At the HSE06 level, a N-on-O substitution adjacent to a Si-on-La substitution (N_O–Si_La) in A-La₂O₃ (charge-state-specific ground-state geometry) (remark: not checked against measurements) shows a relaxation volume (charge -2, Fermi level at the valence band top) of 8.4 Å³, a relaxation volume (charge -2, Fermi level at the conduction band bottom) of 6.7 Å³, a slope of the formation energy with tensile biaxial strain in the (001) plane (charge -2, Fermi level at the valence band top) of -75 meV/%, a slope of the formation energy with tensile strain under uniaxial stress along [100] (charge -2, Fermi level at the valence band top, minimum over orientations) of -26 meV/% and a slope of the formation energy with tensile strain under uniaxial stress along [100] (charge -2, Fermi level at the valence band top, maximum over orientations) of -5 meV/%.